DFT results

Q: What does SCAN give for Pb3SnSe3Te (Amm2) (under biaxial strain of -3% in the (001) plane) (remark: doubtful: this method may have relaxed the cell to another structure than the given one)?
A: The strain energy is 15.54 meV atom⁻¹ and the average of the two in-plane principal stresses (tension taken as positive) is -3.033 GPa.

Q: What does HISS give for Sc3UCo6Ge2 (P3m1) (under biaxial strain of +1% in the (0001) plane)?
A: The volume is 13.9 Å³/atom.

Q: What does PBEsol give for BeZn2Se2Te (P3m1) (under biaxial strain of +2.25% in the (10-10) plane)?
A: The calculated minimum direct band gap is 0.412 eV.

Q: What does PBEsol give for AlWMo2Co12 (P-6m2)?
A: The formation energy from the elements is -0.12 eV per atom.

Q: What does MACE-MPA-0 (machine-learned potential) give for Heusler Co2MnGa (Fm-3m) (-0.8% uniaxial strain along [110])?
A: The strain energy is 0.573 meV atom⁻¹ and the uniaxial normal stress (compression negative) is -1.922 GPa.

Q: What does PET-OMat-S (machine-learned potential) give for TiMoNiCo5 (Pmm2)?
A: The bulk modulus K is 191 GPa.

Task: estimate the r2SCAN result for CaGe2P2 (R-3m) (under biaxial strain of -0.8% in the (0001) plane).
Answer: volume 20.5 Å³/atom

Q: What does PET-OMat-S+D3(BJ) (machine-learned potential) give for Sn6Ge5Si5 (P3m1) (under biaxial strain of -1% in the (0001) plane)?
A: The volume is 26.0 Å³/atom.